First-principles data

Calculations on scheelite-type LuVO₄ [I4₁/a, tetragonal] with r²SCAN+rVV10 yield a total magnetic moment per atom of 0.00 μB per atom.
Calculations on AgFe2O4 [P-1] with r2SCAN meta-GGA yield a calculated VBM–CBM gap of 0.36 eV.
With HSE06 hybrid DFT, we obtain for Sr(OH)2 [Pnma] a calculated VBM–CBM gap of 6.01 eV.
With r²SCAN+rVV10, we obtain for K₃TaSe₅ [P2₁, monoclinic] (spin polarisation off) a heat of formation of -1.12 eV/atom.
Calculations on LuVB4 [P6/mmm] with r2SCAN meta-GGA yield a heat of formation of -0.80 eV/atom.
Calculations on SrMn₂As₂ [I4/mmm, tetragonal] with r²SCAN+rVV10 yield a total magnetic moment per atom of 0.00 μB per atom.
Calculations on KTlCl₂ [Fd3̄m, cubic] with r²SCAN+rVV10 yield a heat of formation of -1.73 eV/atom.
Calculations on Ni₇Se₆ [P6̄2m, hexagonal] with r2SCAN meta-GGA yield a current spin polarization P (maximized over direction) of 0.0 %, a largest altermagnetic band splitting of 0.58 eV, an average altermagnetic (AM) splitting of opposite-spin bands of 0.093 eV and an energy of the lowest non-altermagnetic order relative to the lowest altermagnetic order of 67.6 meV per magnetic atom.
Calculations on Ba₂Mg₃CdAs₄ [C222, orthorhombic] with r²SCAN+rVV10 yield a volumetric mass density of 4.92 g/cm^3, a decomposition energy (negative if stable) of 36 meV per atom and a cohesive energy of 3.38 eV/atom.
Calculations on Nb₃SeI₆ [Cm, monoclinic] with r²SCAN+rVV10 yield a total magnetic moment per atom of 0.00 μB per atom.
Calculations on Pb₃CdO₄Br₂ [I4̄m2, tetragonal] with r²SCAN+rVV10 yield a calculated VBM–CBM gap of 0.64 eV.
Calculations on RbLiBeCl4 [Ama2] with DFT (PBE) yield a heat of formation of -1.78 eV/atom.